Calculated properties

According to r²SCAN+rVV10, the reaction Ru(acac)2(CO)2 → Ru(acac)(CO)2* + acac* (Ru(acac)2(CO)2 = bis(acetylacetonato)dicarbonylruthenium) on a-WO3 surface (4.1 OH nm⁻²) representing the native oxide of tungsten (1.46 nm² cell) (remark: this method missed its lab check on barriers; one patch of a glass that a learned potential made) has an activation barrier relative to the adsorbed state of 2.30 eV and an ETS − E(separated reactants) of 1.03 eV.
According to r²SCAN+rVV10, the etch step (*Si)2GeF2 → the surface without it + GeF2(g) (GeF2 leaving; once the site has reacted with 1 F2) on Si0.5Ge0.5(100)-(2×1) slab with every dimer atom bonded to a single F (at a site where one Ge atom starts bonded to F at 1.72, F at 1.77, Si at 2.39, Si at 2.40 Å, 1.22 nm² cell) (remark: this method missed its lab check on barriers; one random arrangement of the alloy) has a ΔE‡ of 2.00 eV, a reverse barrier from an intermediate of 1.56 eV and a maximum energy climb along the path through desorption, from any state to a later one of 2.54 eV.
According to r²SCAN+rVV10, the reaction SiCl2* → SiCl* + Cl* (decomposition of an adsorbed fragment; the group's Cl moves to a surface Si atom that is bonded to its site) bridging neighbouring atoms of two dimers in one row (Si and Si) on otherwise clean silicon (001)-(2×1) surface (2.36 nm² cell) (remark: this method missed its lab check on barriers; a state with two lone dangling bonds may have a lower, spin-polarized form; the saddle covers only part of the step) has a forward reaction barrier, Ea,fwd of 0.57 eV and a reverse barrier of 0.83 eV.
According to RPBE//r²SCAN+rVV10, the reaction C4H11OSi* + H2 → SiMe3(OMe) + H* at a full inhibitor layer of methoxytrimethylsilane (bound by SiMe3(OMe) → SiC4H11O* + ½ H2; 2.6 per nm²) on bare Mo(110) slab (1.54 nm² cell) (remark: r2SCAN+rVV10 missed its lab check on layers' densities and losses; a barrierless path may exist; a higher saddle may lie on the way; a lower path may exist; the adsorbed molecule has a nearly broken bond; the saddle covers only part of the step) has an activation barrier relative to the adsorbed state of 0.55 eV.
At the rev-vdW-DF2//r²SCAN+rVV10 level, the reaction C3H8(g) → CH(CH3)2* + H* (dissociative adsorption; CH(CH3)2 goes to the Ga rest atom and H to the Ga adatom) at an adatom and the nearest rest atom (bare Ga and bare Ga) on GaN (0001) surface, 2×2, Ga adatoms, otherwise adsorbate-free (1.05 nm² cell) (remark: r2SCAN+rVV10 missed its lab check on barriers) shows an Ea from the adsorbed state of 1.50 eV, a saddle-point energy relative to the separated reactants of 1.21 eV, a reverse barrier of 1.42 eV and an overall kinetic barrier (largest cumulative energy climb between any state and a later one) of 1.50 eV.
At the rev-vdW-DF2//r²SCAN+rVV10 level, the reaction SiHCl3(g) → SiHCl2* + Cl* (dissociative adsorption) at the two atoms of one dimer (bare Ge and bare Ge) on Ge(001)-(2×1):H surface, apart from the reacting sites (2.56 nm² cell) (remark: r2SCAN+rVV10 missed its lab check on barriers) shows an Ea from the adsorbed state of 0.43 eV, a saddle-point energy relative to the separated reactants of 0.07 eV, a reverse barrier of 1.39 eV and an overall kinetic barrier (largest cumulative energy climb between any state and a later one) of 0.43 eV.
According to r²SCAN+rVV10, the etch step *Sr + *OH + HCl(g) → *Sr-Cl + H2O(g) (HCl turning OH into H2O, with its Cl going to Sr; once the site has reacted with 1 HCl) on pristine tetragonal SrTiO3(001) with SrO termination (1.21 nm² cell) (remark: not checked against measurements; a barrierless path may exist; a higher saddle may lie on the way; the saddle covers only a later part of the step) has an Ea from the adsorbed state of 0.26 eV, a transition-state energy vs. reactants at infinite separation of -0.46 eV and a maximum energy climb along the path through desorption, from any state to a later one of 1.10 eV.
At the ωB97M-V//r²SCAN+rVV10 level, the reaction O-H* + Ta(NMe2)5 → O-Ta(NMe2)4* + HNMe2 (first ligand exchange) on hydroxylated m-HfO2(-111) (2.3 terminal OH nm⁻², 2.3 bridging OH nm⁻²) (1.31 nm² cell) (remark: r2SCAN+rVV10 missed its lab check on barriers; a barrierless path may exist) shows an Ea from the adsorbed state of 0.13 eV, a saddle-point energy relative to the separated reactants of -1.48 eV, a reverse activation barrier measured from the adsorbed final state of 0.64 eV and an overall barrier height, largest energy difference between any state and a later, higher one, counting desorption of 0.92 eV.